one-shot HSE06 on r2SCAN+rVV10 orbitals and geometries run on free-standing ZrO₂ slab (parent phase: non-polar orthorhombic Pbcn, orientation: (111), cation layers: 5), planes indexed using lattice constants 5.0, 5.6, 5.2 Å, after adsorption of 1 HF on each face of the 48 Å² cell (remark: not checked against measurements; the Pbcn crystal isn't quite a minimum; it may have no barrier to the lower form; only metastable) finished: surface energy σ (mean of both faces, relative to the crystal and free HF at 0 K) = 0.46 J/m2, E_rel w.r.t. monoclinic P21/c bulk and HF(g) at 0 K = 247.3 meV per cation, mean HF uptake energy per molecule, relative to the adsorbate-free film (negative if downhill) = -2.282 eV
harmonic transition-state theory on optB88-vdW//rev-vdW-DF2 run on cyclo[CH₂CH₂CH₂CHCH]* → cyclo[CH₂CH₂CHCHCH]* + H* on the Si-terminated (101̄2) surface of NbSi₂ (remark: the same calculation in rev-vdW-DF2 missed its lab check on barriers; the barrier may be too low, as DFT didn't follow the whole path) finished: log10(k_1/s⁻¹), forward step, T = 200 °C = 5.2, log10(k_1/s⁻¹), forward step, T = 300 °C = 6.6, log10(k_1/s⁻¹), forward step, T = 400 °C = 7.5, 300 °C reverse rate constant per site at unit coverages, log10(k/s⁻¹) = 5.9, log10 of the reactive sticking coefficient at 300 °C = -2.2
RPBE on r2SCAN geometries run on NbN in P6̄m2, #187, Cu_{Nb} (remark: not checked against measurements) finished: solution energy of Cu relative to bulk Cu and bulk Nb = 3.73 eV
RPBE//r2SCAN+rVV10 run on α-cristobalite SiO₂(101) with 4.9 single Si-OH groups per nm², reaction O-Hf(NEtMe)3* + tBuOH → O-Hf(NEtMe)2(OtBu)* + HNEtMe (co-reactant's ligand exchange; following O-H* + Hf(NEtMe)4 → O-Hf(NEtMe)3* + HNEtMe; the grafted Hf is bonded to one O and one OH of the surface), lateral cell area of 1.63 nm² (remark: not checked against measurements) finished: precursor-state adsorption energy before reaction (negative = bound) = -0.06 eV, ΔE_rxn from the separated reactants to the separated products = -0.67 eV, overall reaction energy at the best site found, separated reactants to separated products = -0.82 eV, reaction energy excluding product desorption (separated reactants to adsorbed products) = -0.26 eV, ΔE_des of the gaseous product = -0.41 eV
scalar-relativistic r2SCAN run on free pair of neutral oxygen and gallium atoms, lowest electronic state found, unrestricted calculation finished: net unpaired electron count at an internuclear distance of 1.5 Å = 1
harmonic transition-state theory on rev-vdW-DF2 run on surface step CHCHC(O)CHC* + O* → CCHC(O)CHC* + OH* on the (0001) face of ruthenium (remark: this method missed its lab check on barriers) finished: log10 of the forward rate coefficient in s⁻¹ per surface site at 200 °C, for unit coverages of the reactants = -1.4, log10 of the forward rate coefficient in s⁻¹ per surface site at 300 °C, for unit coverages of the reactants = 1.2, log10 of the forward rate coefficient in s⁻¹ per surface site at 400 °C, for unit coverages of the reactants = 3.1, 300 °C reverse rate constant per site at unit coverages, log10(k/s⁻¹) = 4.7
r2SCAN-D4//ωB97X-D3(BJ) run on the reactant complex of the gas-phase insertion TiCpCl3 + SiCl2 → Ti(SiCl3)CpCl2, singlet (remark: not checked against measurements) finished: 298 K enthalpy referenced to the isolated reactants = -29.3 kJ mol⁻¹
transition-state theory on r2SCAN+rVV10 run on bare (110) face of tungsten, reaction HfCp2Me2 → Hf(C5H5)2Me* + Me* (HfCp2Me2 = bis(cyclopentadienyl)dimethylhafnium) at a full inhibitor layer of 3-hexyne (bound by hexyne → C6H9* + ½ H2; 3.4 per nm²), less one molecule per cell,, A = 1.48 nm², P = 10 Pa (remark: not checked against measurements; from a constrained structure, not a true saddle; other bonds change too; the product can fall back, so it assumes a further step that takes 1 s; with estimated vibrations) finished: common logarithm of the net per-site reaction rate in s⁻¹ at 150 °C, competition from other reactions ignored = -24.0, common logarithm of the net per-site reaction rate in s⁻¹ at 250 °C, competition from other reactions ignored = -20.2, common logarithm of the net per-site reaction rate in s⁻¹ at 350 °C, competition from other reactions ignored = -18.6
LAK on r2SCAN geometries run on amorphous Ga-Zn-O with Ga:Zn = 5:1, O atom (neighbours Ga at 1.87 Å (which has 5 O), Zn at 1.87 Å (4 O), Ga at 1.88 Å (3 O); 3.17 Å from the defect) at an O vacancy (charge +1; the missing O was bonded to 3 Ga; nearest metals Ga at 2.0 Å, Ga at 2.4 Å, Ga at 2.5 Å, Ga at 3.1 Å and Zn at 3.5 Å) (remark: a learned potential made the glass; this form is never the stable one in HSE06) finished: s-orbital spin population in the atom's PAW sphere = 0.007 electrons, p-projected spin density integrated over the atomic PAW sphere = 0.069 electrons
HSE06 on r2SCAN geometries run on amorphous InGaZnO_x (In/Ga/Zn molar ratio 3/1/1), O atom (bonded to 3 In and 1 Ga; 3.93 Å from the defect) at an O vacancy holding one H (charge -1; as H on metal; the missing O was bonded to 2 In and 2 Zn; nearest metals Ga at 1.6 Å, In at 1.6 Å, Zn at 2.1 Å, Ga at 3.2 Å and Zn at 3.4 Å) (remark: such values missed their lab check; a learned potential made the glass; it may ionize in a larger cell; metals trap two of the electrons, and in HSE06 such forms are almost never as stable as charge +1) finished: ¹⁷O quadrupole coupling constant (C_Q) = 1.76 MHz
PBE0-D3(BJ)//ωB97X-D3(BJ) run on gas-phase dissociative electron attachment e⁻ + Mo(CO)5(PMe3) → Mo(CO)4(PMe3)⁻ + CO (remark: not checked against measurements) finished: thermochemical reaction threshold ΔE(0 K) = 0.39 eV
DFT-r2SCAN run on amorphous InGaZnO_x (In/Ga/Zn molar ratio 4/2/3), In atom (bonded to 5 O; to 6 O without the defect; 2.31 Å from the defect) at an O vacancy (charge 0; the missing O was bonded to 2 In and 1 Ga; nearest metals Ga at 1.4 Å, In at 1.8 Å, In at 2.3 Å, Zn at 2.7 Å and Zn at 3.4 Å) (remark: such values missed their lab check, which had only other elements; a learned potential made the glass) finished: quadrupole coupling constant C_Q of ¹¹⁵In = 218 MHz, quadrupolar asymmetry = 0.03
r2SCAN+rVV10 run on isolated K adatom on Cu(100) finished: distance to the closest Cu atom at the energetically most favorable site = 3.23 Å, adsorption height at the most stable site, measured from the clean surface's topmost atom = 2.72 Å, Bader charge at the preferred adsorption site = 0.83 e, abs(m_s) of the adatom from Hirshfeld partitioning, lowest-energy adsorption site = 0.00 μ_B
HSE06//r2SCAN+rVV10 run on AlN(0001) having three Al–NH₂ and one Al–NH₃ per four top-layer Al atoms, with 3.0 Al–NH₂ per nm² then converted to Al–Cl, removal of one surface atom as AlCl3(g), A = 1.00 nm² per surface cell (remark: not checked against measurements; an upper bound; the polar slab has an unscreened field) finished: energy required for removal at the least strongly held site found, any ligands being taken from the surface = 6.66 eV
r2SCAN+rVV10 run on HfO₂, tetragonal, S.G. P42/nmc, cation sites 6.25% Al and 6.25% V, stress-free, Hf₂₈Al₂V₂O₆₄ SQS supercell, one configuration (remark: the tetragonal cell is distorted, and is tetragonal only on average) finished: mean Bader charge on Al atoms = 2.59 e, mean Bader charge on Hf atoms = 2.74 e, mean Bader charge on V atoms = 2.32 e, mean Bader charge on O atoms = -1.35 e
DFT-r2SCAN run on P42/nmc tetragonal Hf₀.₅Zr₀.₅O₂ containing 12.5% titanium on the metal sites, 0% biaxial strain relative to the polar phase's (001) plane, lowest-energy orientation for this phase, one Hf₁₄Zr₁₄Ti₄O₆₄ SQS cell (remark: not checked against measurements; the tetragonal cell is distorted, and is tetragonal only on average) finished: minimum pseudocubic lattice parameter = 5.009 Å, second-longest pseudocubic lattice parameter = 5.072 Å, largest of the three pseudocubic cell lengths = 5.266 Å
optB88-vdW//rev-vdW-DF2 run on an adlayer of atomic Br on Si-terminated Mo5Si3(110), 1.01 nm² cell (remark: not checked against measurements; the surface itself rearranges; at best metastable in rev-vdW-DF2) finished: E_f per adsorbate at 10.9 nm⁻² (average, referenced to Br₂(g)) = -1.07 eV
r2SCAN+rVV10 run on wurtzite AlN alloyed with In at 8.33% of cation sites, where In-containing and In-free basal cation planes alternate, stress-free Al₄₄In₄N₄₈ supercell, coherent polarization reversal via the layered hexagonal structure (remark: this method missed its lab check; real films switch at far lower fields) finished: intrinsic coercive field from the maximum slope of the switching path, forward = 35.3 MV/cm, intrinsic switching field from the maximum slope of the energy path, backward = 35.3 MV/cm
PBEsol on r2SCAN+rVV10 geometries run on unsupported 8-cation-layer (101) slab cleaved from ferroelectric o-Hf₀.₅Zr₀.₅O₂ (Pca21), c as the polar axis, Hf layers alternating with Zr layers, each surface carrying 5 adsorbed H₂O per 37 Å² (remark: not checked against measurements) finished: relative energy of the parent bulk polymorph, referenced to bulk monoclinic P21/c = 55.2 meV per cation
RPBE on r2SCAN geometries run on CuAl₂ in I4/mcm, #140, vacancy-mediated migration of lithium, at an Al lattice site with a paired Al vacancy, rich limits bounded by the pure elements or by spontaneously forming vacancies, no competing compounds included (remark: the same calculation in r2SCAN missed its lab check; an upper bound; diffusion in real samples may be far faster) finished: activation energy of diffusion with equilibrium vacancies, Cu-rich = 1.52 eV, activation energy of diffusion with equilibrium vacancies, Al-rich = 1.75 eV
r2SCAN+rVV10 with HSE06 band edges run on cristobalite-like GeSe₂ in I4̄2d, #122, Pᵢ (remark: a lower state may be missing; a charge may not be stable) finished: (+1/0) CTL above the VBM = 0.79 eV, (+1/0) CTL below the CBM = 1.58 eV, (0/−1) CTL above the VBM = 1.03 eV, (0/−1) CTL below the CBM = 1.35 eV
RPBE on r2SCAN geometries run on MoN in Pnma, #62, Niᵢ (remark: not checked against measurements; the perfect host can distort, which makes this less sure) finished: impurity formation energy of Ni with μ_Ni = E_bulk(Ni) = 4.47 eV
DFT-r2SCAN run on amorphous InGaZnO_x (In/Ga/Zn molar ratio 5/1/3), In atom (bonded to 5 O; 3.57 Å from the defect) at an O vacancy (charge 0; the missing O was bonded to 3 In and 1 Zn; nearest metals In at 1.7 Å, In at 1.8 Å, In at 2.7 Å, Zn at 2.7 Å and In at 3.6 Å) (remark: not checked against measurements; a learned potential made the glass; with the core hole its sign may differ) finished: initial-state In 1s core-level binding energy shift relative to the In average in the defect-free film = 0.20 eV, ΔE_B(In 1s, initial state) with respect to the same site in the defect-free cell = -0.01 eV
PBE0-D3(BJ) run on gas-phase reaction Ge(NMe2)4 + NH3 → Ge(NH2)(NMe2)3 + HNMe2 (remark: not checked against measurements; the barrier from the reactants' complex may be much higher) finished: enthalpy of activation at 298 K (one step, relative to separated reactants) = 111.1 kJ mol⁻¹, activation entropy ΔS‡ at 298 K and 1 bar, elementary step, referenced to the isolated reactants = -150 J/(mol K)